crystal  symmetry  case  theory  remark  heat of formation [eV/atom]
SrTaNiAs2  I-4m2  -  HSE06 hybrid DFT  doubtful: it includes the strain energy of another functional's geometry  -0.72
Rb4IrO4  C2/m  -  r2SCAN meta-GGA  -  -1.36
tetragonal intermetallic Fe₂Pd₉Bi  I4/mmm  I4/mmm order with 56% unlike pairs  DFT (PBEsol)  -  -0.11
tetragonal intermetallic Ta₂CrCu  P4/mmm  -  RPA@r2SCAN  -  0.08
tetragonal ordered Sc₀.₆Al₀.₄N  I-4m2  -  r2SCAN+rVV10  -  -1.76
orthorhombic intermetallic Co₂PtMn  Pmmm  -  DFT (PBEsol)  -  0.00
tetragonal intermetallic Ta₄RhSn  I422  -  DFT-LDA  -  0.04
InGa3BBi5  R3m  -  DFT (PBEsol)  -  0.30
rhombohedral intermetallic Sc₄Pt₃In  R-3m  -  AM05  doubtful: it includes the strain energy of another functional's geometry  -0.98
rhombohedral NbMo₂C₂ (niobium molybdenum carbide)  R-3m  -  r2SCAN meta-GGA  -  -0.32
tetragonal SnGa₄Sb₂Se  I-42m  -  r2SCAN meta-GGA  -  -0.24
orthorhombic Ni₂Pd₂Si (nickel palladium silicide)  Cmmm  -  PET-OMat-S (machine-learned potential)  -  -0.28
tetragonal intermetallic Ca₃Ag₂Al  P4/mmm  -  revTPSS  doubtful: it includes the strain energy of another functional's geometry  -0.19
rhombohedral B₁₃C₂  R-3m  -  DFT (PBEsol)  -  -0.07
monoclinic TaSeS  Pm  -  r2SCAN+D3(BJ)  -  -1.09
tetragonal SnTiO₃ (tin titanium oxide)  I4/m  -  SevenNet-0 (machine-learned potential)  -  -2.38